DFT results

RuAl [Pm-3m], Ni on Al's site | GGA-PBEsol (remark: not checked against measurements) | defect formation energy relative to the lowest-energy Ni site at the Ru-rich limit where a native defect becomes spontaneous: 0.00 eV | defect formation energy relative to the lowest-energy Ni site at the Al-rich limit where a native defect becomes spontaneous: 2.25 eV | formation energy above that of the most favorable Ni site, for chemical potentials at the middle of their allowed range: 1.11 eV
Al3Zr [I4/mmm], Ni on Al's site, the 4e Al site, D023 structure | r²SCAN (remark: not checked against measurements) | defect formation energy relative to the lowest-energy Ni site at the Al-rich limit where a native defect becomes spontaneous: 1.32 eV | defect formation energy relative to the lowest-energy Ni site at the Zr-rich limit where a native defect becomes spontaneous: 0.39 eV | formation energy above that of the most favorable Ni site, for chemical potentials at the middle of their allowed range: 0.39 eV
CoSi₂ [Fm-3m], Ni interstitial defect (Niᵢ) | RPBE (remark: not checked against measurements) | defect formation energy relative to the lowest-energy Ni site at the Co-rich limit where a native defect becomes spontaneous: 0.30 eV | defect formation energy relative to the lowest-energy Ni site at the Si-rich limit where a native defect becomes spontaneous: 1.20 eV | formation energy above that of the most favorable Ni site, for chemical potentials at the middle of their allowed range: 0.75 eV
Ru₂Al₃ [I4/mmm], Ni atom occupying an Al lattice site (Ni(Al)), the 4e Al site | r²SCAN (remark: not checked against measurements; it's magnetic in only some functionals) | defect formation energy relative to the lowest-energy Ni site at the Ru-rich limit where a native defect becomes spontaneous: 0.00 eV | defect formation energy relative to the lowest-energy Ni site at the Al-rich limit where a native defect becomes spontaneous: 2.80 eV | formation energy above that of the most favorable Ni site, for chemical potentials at the middle of their allowed range: 1.02 eV
ZrSi₂ [Cmcm], Ni atom occupying a Si lattice site (Ni(Si)), the 4c Si site whose nearest neighbor is Si at 2.60 Å | GGA-PBEsol (remark: not checked against measurements) | defect formation energy relative to the lowest-energy Ni site at the Zr-rich limit where a native defect becomes spontaneous: 0.00 eV | defect formation energy relative to the lowest-energy Ni site at the Si-rich limit where a native defect becomes spontaneous: 1.38 eV | formation energy above that of the most favorable Ni site, for chemical potentials at the middle of their allowed range: 0.00 eV
Al₃Ti [I4/mmm], Ni atom occupying a Ti lattice site (Ni(Ti)), D022 structure | r²SCAN (remark: not checked against measurements) | defect formation energy relative to the lowest-energy Ni site at the Al-rich limit where a native defect becomes spontaneous: 0.00 eV | defect formation energy relative to the lowest-energy Ni site at the Ti-rich limit where a native defect becomes spontaneous: 1.08 eV | formation energy above that of the most favorable Ni site, for chemical potentials at the middle of their allowed range: 0.00 eV
Al3Nb [I4/mmm], Ni on Al's site, the 4d Al site, D022 structure | r²SCAN (remark: not checked against measurements) | defect formation energy relative to the lowest-energy Ni site at the Al-rich limit where a native defect becomes spontaneous: 1.94 eV | defect formation energy relative to the lowest-energy Ni site at the Nb-rich limit where a native defect becomes spontaneous: 0.00 eV | formation energy above that of the most favorable Ni site, for chemical potentials at the middle of their allowed range: 0.00 eV
Al₃Sc [Pm-3m], nickel displaced off-center from the scandium lattice site | r²SCAN (remark: not checked against measurements) | defect formation energy relative to the lowest-energy Ni site at the Al-rich limit where a native defect becomes spontaneous: 0.00 eV | defect formation energy relative to the lowest-energy Ni site at the Sc-rich limit where a native defect becomes spontaneous: 3.15 eV | formation energy above that of the most favorable Ni site, for chemical potentials at the middle of their allowed range: 1.42 eV
TaSi₂ [P6₂22], Ni atom occupying a Ta lattice site (Ni(Ta)) | r²SCAN (remark: not checked against measurements) | defect formation energy relative to the lowest-energy Ni site at the Ta-rich limit where a native defect becomes spontaneous: 3.92 eV | defect formation energy relative to the lowest-energy Ni site at the Si-rich limit where a native defect becomes spontaneous: 0.00 eV | formation energy above that of the most favorable Ni site, for chemical potentials at the middle of their allowed range: 0.80 eV